First-principles data

crystal & case & functional & remark & result \\
\hline
amorphous InGaZnO4 generated with a cooling rate of 3 K/ps & defectless & LAK on r²SCAN geometries & such values missed their lab check; a learned potential made the glass & mean size of the quadrupole coupling C_Q of ⁶⁷Zn (highest of 7 quenched samples) 24.5 MHz; scatter (1σ) of the mean size of the quadrupole coupling C_Q of ⁶⁷Zn (over 7 quenched samples) 1.2 MHz; mean size of the quadrupole coupling C_Q of ⁷¹Ga (mean over 7 quenched samples) 15.9 MHz; mean size of the quadrupole coupling C_Q of ⁷¹Ga (lowest of 7 quenched samples) 14.6 MHz; mean size of the quadrupole coupling C_Q of ⁷¹Ga (highest of 7 quenched samples) 17.6 MHz; scatter (1σ) of the mean size of the quadrupole coupling C_Q of ⁷¹Ga (over 7 quenched samples) 1.0 MHz \\
amorphous In-Ga-Zn-O (In:Ga:Zn = 4:2:3) & 24 Zn atoms, undefected host, quenched structure no. 1 & r²SCAN & such values missed their lab check; a learned potential made the glass & absolute zinc-67 quadrupolar coupling C_Q averaged over all zinc atoms 19.5 MHz; site-averaged magnitude of the ⁶⁷Zn NMR quadrupolar coupling C_Q (18 sites with 4 O in the first coordination shell) 19.5 MHz; site-averaged magnitude of the ⁶⁷Zn NMR quadrupolar coupling C_Q (5 sites with 5 O in the first coordination shell) 13.3 MHz \\
amorphous In-Ga-Zn-O (In:Ga:Zn = 2:1:1) & 18 Zn atoms, undefected host, quenched structure no. 7 & LAK on r²SCAN geometries & such values missed their lab check; a learned potential made the glass & absolute zinc-67 quadrupolar coupling C_Q averaged over all zinc atoms 26.3 MHz; site-averaged magnitude of the ⁶⁷Zn NMR quadrupolar coupling C_Q (14 sites with 4 O in the first coordination shell) 24.4 MHz; site-averaged magnitude of the ⁶⁷Zn NMR quadrupolar coupling C_Q (3 sites with 5 O in the first coordination shell) 26.8 MHz \\
gallium zinc oxide (amorphous, 1 Ga per 5 Zn) & 60 Zn atoms, undefected host, quenched structure no. 2 & r²SCAN with semicore states & such values missed their lab check; a learned potential made the glass & absolute zinc-67 quadrupolar coupling C_Q averaged over all zinc atoms 23.2 MHz; site-averaged magnitude of the ⁶⁷Zn NMR quadrupolar coupling C_Q (4 sites with 3 O in the first coordination shell) 55.2 MHz; site-averaged magnitude of the ⁶⁷Zn NMR quadrupolar coupling C_Q (50 sites with 4 O in the first coordination shell) 21.4 MHz; site-averaged magnitude of the ⁶⁷Zn NMR quadrupolar coupling C_Q (6 sites with 5 O in the first coordination shell) 17.2 MHz \\
amorphous In-Ga-Zn-O (In:Ga:Zn = 3:1:1) & defectless & LAK on r²SCAN geometries & such values missed their lab check; a learned potential made the glass & mean size of the quadrupole coupling C_Q of ⁶⁷Zn (highest of 4 quenched samples) 25.7 MHz; scatter (1σ) of the mean size of the quadrupole coupling C_Q of ⁶⁷Zn (over 4 quenched samples) 2.7 MHz; mean size of the quadrupole coupling C_Q of ⁷¹Ga (mean over 4 quenched samples) 17.4 MHz; mean size of the quadrupole coupling C_Q of ⁷¹Ga (lowest of 4 quenched samples) 15.8 MHz; mean size of the quadrupole coupling C_Q of ⁷¹Ga (highest of 4 quenched samples) 20.0 MHz; scatter (1σ) of the mean size of the quadrupole coupling C_Q of ⁷¹Ga (over 4 quenched samples) 1.8 MHz \\
amorphous In-Ga-Zn-O (In:Ga:Zn = 1:3:6) & 42 Zn atoms, undefected host, quenched structure no. 4 & r²SCAN with semicore states & such values missed their lab check; a learned potential made the glass & absolute zinc-67 quadrupolar coupling C_Q averaged over all zinc atoms 23.5 MHz; site-averaged magnitude of the ⁶⁷Zn NMR quadrupolar coupling C_Q (33 sites with 4 O in the first coordination shell) 23.5 MHz; site-averaged magnitude of the ⁶⁷Zn NMR quadrupolar coupling C_Q (7 sites with 5 O in the first coordination shell) 19.3 MHz \\
amorphous In-Ga-Zn oxide (In:Ga:Zn = 2:1:2) & 28 Zn atoms, defect-free, quenched sample 3 & r²SCAN with semicore states & such values missed their lab check; a learned potential made the glass & absolute zinc-67 quadrupolar coupling C_Q averaged over all zinc atoms 20.2 MHz; site-averaged magnitude of the ⁶⁷Zn NMR quadrupolar coupling C_Q (19 sites with 4 O in the first coordination shell) 21.1 MHz; site-averaged magnitude of the ⁶⁷Zn NMR quadrupolar coupling C_Q (8 sites with 5 O in the first coordination shell) 19.0 MHz \\
amorphous In-Ga-Zn-O (In:Ga:Zn = 1:3:2) & 24 Zn atoms, undefected host, quenched structure no. 1 & HSE06 on r²SCAN geometries & such values missed their lab check; a learned potential made the glass & absolute zinc-67 quadrupolar coupling C_Q averaged over all zinc atoms 21.9 MHz; site-averaged magnitude of the ⁶⁷Zn NMR quadrupolar coupling C_Q (19 sites with 4 O in the first coordination shell) 22.7 MHz; site-averaged magnitude of the ⁶⁷Zn NMR quadrupolar coupling C_Q (5 sites with 5 O in the first coordination shell) 19.0 MHz \\
amorphous In-Ga-Zn oxide (In:Ga:Zn = 2:3:1) & 12 Zn atoms, defect-free, quenched sample 1 & HSE06 on r²SCAN geometries & such values missed their lab check; a learned potential made the glass & absolute zinc-67 quadrupolar coupling C_Q averaged over all zinc atoms 22.1 MHz; site-averaged magnitude of the ⁶⁷Zn NMR quadrupolar coupling C_Q (5 sites with 4 O in the first coordination shell) 26.2 MHz; site-averaged magnitude of the ⁶⁷Zn NMR quadrupolar coupling C_Q (6 sites with 5 O in the first coordination shell) 18.5 MHz \\
amorphous In-Zn oxide (In:Zn = 2:1) & 24 Zn atoms, defect-free, quenched sample 1 & LAK on r²SCAN geometries & such values missed their lab check; a learned potential made the glass & absolute zinc-67 quadrupolar coupling C_Q averaged over all zinc atoms 20.6 MHz; site-averaged magnitude of the ⁶⁷Zn NMR quadrupolar coupling C_Q (18 sites with 4 O in the first coordination shell) 21.9 MHz; site-averaged magnitude of the ⁶⁷Zn NMR quadrupolar coupling C_Q (6 sites with 5 O in the first coordination shell) 16.6 MHz \\
amorphous In-Ga-Zn oxide (In:Ga:Zn = 2:2:1) & 14 Zn atoms, defect-free, quenched sample 4 & r²SCAN & such values missed their lab check; a learned potential made the glass & absolute zinc-67 quadrupolar coupling C_Q averaged over all zinc atoms 17.9 MHz; site-averaged magnitude of the ⁶⁷Zn NMR quadrupolar coupling C_Q (8 sites with 4 O in the first coordination shell) 18.2 MHz; site-averaged magnitude of the ⁶⁷Zn NMR quadrupolar coupling C_Q (6 sites with 5 O in the first coordination shell) 17.5 MHz \\
amorphous In-Ga-Zn oxide (In:Ga:Zn = 4:1:1) & 12 Zn atoms, defect-free, quenched sample 4 & LAK on r²SCAN geometries & such values missed their lab check; a learned potential made the glass & absolute zinc-67 quadrupolar coupling C_Q averaged over all zinc atoms 22.3 MHz; site-averaged magnitude of the ⁶⁷Zn NMR quadrupolar coupling C_Q (6 sites with 4 O in the first coordination shell) 24.1 MHz; site-averaged magnitude of the ⁶⁷Zn NMR quadrupolar coupling C_Q (6 sites with 5 O in the first coordination shell) 20.4 MHz \\
amorphous In-Ga-Zn oxide (In:Ga:Zn = 3:1:2) & 24 Zn atoms, defect-free, quenched sample 2 & r²SCAN & such values missed their lab check; a learned potential made the glass & absolute zinc-67 quadrupolar coupling C_Q averaged over all zinc atoms 19.6 MHz; site-averaged magnitude of the ⁶⁷Zn NMR quadrupolar coupling C_Q (20 sites with 4 O in the first coordination shell) 19.4 MHz; site-averaged magnitude of the ⁶⁷Zn NMR quadrupolar coupling C_Q (4 sites with 5 O in the first coordination shell) 20.4 MHz \\
amorphous In-Zn oxide (In:Zn = 1:1) & defect-free & LAK on r²SCAN geometries & such values missed their lab check; a learned potential made the glass & mean size of the quadrupole coupling C_Q of ⁶⁷Zn (highest of 4 quenched samples) 23.0 MHz; scatter (1σ) of the mean size of the quadrupole coupling C_Q of ⁶⁷Zn (over 4 quenched samples) 1.7 MHz \\
amorphous In-Ga-Zn-O (In:Ga:Zn = 1:1:2) & 36 Zn atoms, undefected host, quenched structure no. 5 & HSE06 on r²SCAN geometries & such values missed their lab check; a learned potential made the glass & absolute zinc-67 quadrupolar coupling C_Q averaged over all zinc atoms 22.4 MHz; site-averaged magnitude of the ⁶⁷Zn NMR quadrupolar coupling C_Q (31 sites with 4 O in the first coordination shell) 22.1 MHz; site-averaged magnitude of the ⁶⁷Zn NMR quadrupolar coupling C_Q (4 sites with 5 O in the first coordination shell) 17.3 MHz \\
amorphous In-Ga-Zn-O (In:Ga:Zn = 1:2:1) & 18 Zn atoms, undefected host, quenched structure no. 4 & r²SCAN with semicore states & such values missed their lab check; a learned potential made the glass & absolute zinc-67 quadrupolar coupling C_Q averaged over all zinc atoms 25.1 MHz; site-averaged magnitude of the ⁶⁷Zn NMR quadrupolar coupling C_Q (17 sites with 4 O in the first coordination shell) 25.2 MHz \\
amorphous In-Ga-Zn-O (In:Ga:Zn = 5:1:6) & 36 Zn atoms, undefected host, quenched structure no. 1 & HSE06 on r²SCAN geometries & such values missed their lab check; a learned potential made the glass & absolute zinc-67 quadrupolar coupling C_Q averaged over all zinc atoms 21.0 MHz; site-averaged magnitude of the ⁶⁷Zn NMR quadrupolar coupling C_Q (23 sites with 4 O in the first coordination shell) 19.5 MHz; site-averaged magnitude of the ⁶⁷Zn NMR quadrupolar coupling C_Q (11 sites with 5 O in the first coordination shell) 18.5 MHz \\
amorphous In-Ga-Zn-O (In:Ga:Zn = 10:1:1) & defectless & r²SCAN with semicore states & such values missed their lab check; a learned potential made the glass & mean size of the quadrupole coupling C_Q of ⁶⁷Zn (highest of 4 quenched samples) 26.8 MHz; scatter (1σ) of the mean size of the quadrupole coupling C_Q of ⁶⁷Zn (over 4 quenched samples) 4.8 MHz; mean size of the quadrupole coupling C_Q of ⁷¹Ga (mean over 4 quenched samples) 14.9 MHz; mean size of the quadrupole coupling C_Q of ⁷¹Ga (lowest of 4 quenched samples) 12.9 MHz; mean size of the quadrupole coupling C_Q of ⁷¹Ga (highest of 4 quenched samples) 18.3 MHz; scatter (1σ) of the mean size of the quadrupole coupling C_Q of ⁷¹Ga (over 4 quenched samples) 2.3 MHz \\
amorphous In-Ga-Zn oxide (In:Ga:Zn = 1:1:4) & 48 Zn atoms, defect-free, quenched sample 2 & LAK on r²SCAN geometries & such values missed their lab check; a learned potential made the glass & absolute zinc-67 quadrupolar coupling C_Q averaged over all zinc atoms 20.8 MHz; site-averaged magnitude of the ⁶⁷Zn NMR quadrupolar coupling C_Q (42 sites with 4 O in the first coordination shell) 21.5 MHz; site-averaged magnitude of the ⁶⁷Zn NMR quadrupolar coupling C_Q (6 sites with 5 O in the first coordination shell) 16.3 MHz \\